Calculated properties

Calculations on Zr3NbAg2 [P4/mmm] with MACE-MPA-0 (machine-learned potential) yield a Hill shear modulus of 25.72 GPa, a Young's modulus (Voigt–Reuss–Hill average) of 71.42 GPa, an elastic stiffness coefficient c11 of 125.0 GPa, an elastic stiffness coefficient c12 of 99.87 GPa, an elastic stiffness coefficient c13 of 94.04 GPa and an elastic stiffness coefficient c33 of 135.3 GPa.
Calculations on Cu2NiZrO4 [P2/m] with vdW-DF-cx yield a harmonic average of the effective mass of holes over crystal directions of 1.184 m₀ and a highest spin moment of any atom of 1.498 μ_B.
With WC, we obtain for VRuCuZn [F-43m] a net spin moment of 0.08 μB/atom.
Calculations on MoAgPt [I4mm] with GGA-PBEsol yield a density of states N(E) averaged over approximately EF ± 0.2 eV of 0.554 states/eV per atom, a ⟨vF⟩ of 5.439 10⁵ m/s, a Hill shear modulus of 94.45 GPa, a Young's modulus (Voigt–Reuss–Hill average) of 246.4 GPa, an elastic stiffness coefficient c11 of 394.6 GPa and an elastic stiffness coefficient c12 of 90.86 GPa.
Calculations on Sr2MgZn [R3m] with HSE yield a density of states N(E) averaged over approximately EF ± 0.2 eV of 0.853 states/eV per atom and a ⟨vF⟩ of 4.471 10⁵ m/s.
With LDA (VWN), we obtain for Zr2S2SeTe [P3m1] (+1.5% biaxial strain in the (0001) plane) a computed Eg of 0.00 eV.
With GGA-PBEsol, we obtain for CuIn4AlTe8 [P-42m] a computed minimum direct band gap of 0.350 eV.
Calculations on Zr5Al [Cmmm] (cell parameters taken from Zr5In) with r²SCAN yield a lowest Γ-point phonon frequency excluding acoustic modes (imaginary reported as negative) of 96.82 1/cm.